Calculated properties

At the DFT (r2SCAN) level, BiCuF6 [R-3] shows an electron effective mass m_n* (density of states) of 14 m0, a conduction band effective density of states N_c at room temperature of 1.4e+21 cm^-3, an energy separation to the next conduction band of the same spin of 0.02 eV, an effective mass (holes) of 1.0 m0, a density of states effective mass of holes of 1.1 m0 and a VB effective density of states at room temperature of 2.9e+19 cm^-3.
According to DFT (r2SCAN), α-ThSi2-type americium disilicide has a L* (CIELAB colour) of 79, an a* of -2, a b* of 5 and a CIELAB chroma C* of 5.
At the DFT (r2SCAN) level, Er2Te4O11 [#15] (remark: 4f levels left out) shows a calculated minimum direct band gap of 3.91 eV, a bandgap calculated with spin–orbit coupling (SOC) of 3.77 eV and a calculated min. direct gap (incl. SOC) of 3.88 eV.
According to r²SCAN+U, NpMnKO6 [#149] has an E_hull of 130 meV atom⁻¹ and a D_calc of 5.04 g cm⁻³.
At the hybrid DFT (HSE06) level, C14H13BrN2OS [#2] shows a calculated band gap of 3.48 eV.
According to DFT (r2SCAN), NiCoLaP2 [#119] has a calculated band gap of 0.00 eV.
At the r²SCAN+rVV10 level, ULiCsSe3 [#63] shows a spacing between the uppermost valence band and the next one of like spin of 0.00 eV.
At the r²SCAN+rVV10 level, MnNiCs2S4 [#70] shows a largest local spin moment inside an integration sphere of 2.77 μB.
According to DFT (r2SCAN), Ba3Sr4In4 [Immm] has an electric field gradient (EFG) V_zz at strontium nuclei of 1.81 ×10²¹ V/m², an EFG asymmetry parameter η at the Sr site of 0.09, a magnitude of C_Q(Sr) of 13.3 MHz and a highest-frequency Sr NQR line of 2.22 MHz.
At the DFT (r2SCAN) level, AlPdCa2O6 [#14] shows a C46 of -5.7 GPa.
According to r²SCAN+U+rVV10, MoCu2RbBr8 [#2] has a 4p orbital population per Br atom (occupied states) of 5.4 and a band center ε_4p − E_VBM of occupied Br states of -2.16 eV.
At the DFT (r2SCAN) level, FrSiH3 [#62] shows an average volume per atom of 22.3 Å³ per atom.
According to DFT (r2SCAN), Sn2Pr [#65] has an interband contribution to ε_2 at 0.5 eV of 61, an interband contribution to ε_2 at 0.75 eV of 43, an interband contribution to ε_2 at 1 eV of 39, an interband contribution to ε_2 at 1.25 eV of 31, an interband contribution to ε_2 at 1.5 eV of 24 and an interband contribution to ε_2 at 2 eV of 18.
At the DFT (r2SCAN) level, Mn2Ba2S5 [#12] shows a calculated band gap of 0.57 eV.
At the r²SCAN+rVV10 level, AlBiBaS4 [#11] shows a calculated change in the smallest direct energy gap per unit volumetric strain of 2.43 eV and a bulk modulus of 30.4 GPa.
According to r²SCAN+U, NiMgF4 [#109] has a Bader volume averaged over Mg sites of 4.5 Å3, a Bader volume averaged over Ni sites of 8.8 Å3 and a Bader volume averaged over F sites of 13.2 Å3.